DFT results

Calculations on an In atom (neighbours O at 2.15, 2.16, 2.19, 2.20, 2.24 and 2.54 Å; nearest metal Zn at 3.18 Å; 3.71 Å from the defect) at interstitial H (charge +1; as a hydroxyl; nearest metals In at 2.5 Å, In at 2.7 Å, In at 2.7 Å, Zn at 2.8 Å and Zn at 2.9 Å) in amorphous indium-zinc oxide (1:1 In:Zn) with LAK on r²SCAN geometries (remark: such values missed their lab check, which had only other elements; a learned potential made the glass; includes a lasting rearrangement of the glass) yield a QCC C_Q for In-115 of 127 MHz and an EFG asymmetry parameter η of 0.20. With LAK on r²SCAN geometries, we obtain for an In atom (bonded to 5 O at 2.09 to 2.22 Å) in amorphous InGaZnO4 (a-InGaZnO4) (defect-free, quenched sample 4) (remark: such values missed their lab check, which had only other elements; a learned potential made the glass; the sign means little, as η is near 1) a QCC C_Q for In-115 of 113 MHz. With r²SCAN with semicore states, we obtain for an In atom (bonded to 6 O at 2.13 to 2.31 Å) in amorphous In-Zn oxide (In:Zn = 5:1) (defect-free, quenched sample 1) (remark: such values missed their lab check, which had only other elements; a learned potential made the glass) a QCC C_Q for In-115 of -35 MHz. With DFT (r2SCAN), we obtain for an In atom (with a share of the trapped electrons; neighbours O at 2.11, 2.11 and 2.23 Å; nearest metal In at 2.80 Å; 2.76 Å from the defect) at interstitial H (charge -1; as a hydroxyl; nearest metals In at 2.6 Å, In at 2.7 Å, In at 2.8 Å, In at 2.8 Å and Zn at 3.1 Å) in amorphous In-Ga-Zn oxide (In:Ga:Zn = 4:2:3) (remark: such values missed their lab check, which had only other elements; a learned potential made the glass; it may ionize in a larger cell; metals trap two of the electrons, and in HSE06 such forms are almost never as stable as charge +1; includes a lasting rearrangement of the glass) a QCC C_Q for In-115 of -322 MHz and an EFG asymmetry parameter η of 0.64. With r²SCAN with semicore states, we obtain for an In atom (bonded to 6 O at 2.09 to 2.45 Å) in amorphous In-Ga-Zn oxide (In:Ga:Zn = 2:1:1) (defect-free, quenched sample 5) (remark: such values missed their lab check, which had only other elements; a learned potential made the glass) a QCC C_Q for In-115 of -212 MHz. Calculations on an In atom (bonded to 5 O; to 6 O without the defect; 2.24 Å from the defect) at an O vacancy holding one H (charge -1; as H on metal; the missing O was bonded to 3 In and 1 Zn; nearest metals Zn at 1.8 Å, In at 1.8 Å, In at 2.2 Å, Zn at 2.9 Å and In at 3.2 Å) in amorphous indium-zinc oxide (2:1 In:Zn) with DFT (r2SCAN) (remark: such values missed their lab check, which had only other elements; a learned potential made the glass; it may ionize in a larger cell; metals trap two of the electrons, and in HSE06 such forms are almost never as stable as charge +1) yield a QCC C_Q for In-115 of 261 MHz and an EFG asymmetry parameter η of 0.63. With LAK on r²SCAN geometries, we obtain for an In atom (bonded to 5 O at 2.04 to 2.36 Å) in amorphous phase of In-Ga-Zn-O with 2:1:2 cation stoichiometry (defect-free, quenched sample 3) (remark: such values missed their lab check, which had only other elements; a learned potential made the glass) a QCC C_Q for In-115 of -191 MHz. Calculations on an In atom (bonded to 5 O; 2.57 Å from the defect) at interstitial H (charge +1; as a hydroxyl; nearest metals Zn at 2.3 Å, In at 2.6 Å, In at 2.7 Å, In at 2.8 Å and In at 2.9 Å) in amorphous In-Ga-Zn oxide (In:Ga:Zn = 5:1:3) with DFT (r2SCAN) (remark: such values missed their lab check, which had only other elements; a learned potential made the glass) yield a QCC C_Q for In-115 of -79 MHz and an EFG asymmetry parameter η of 0.88.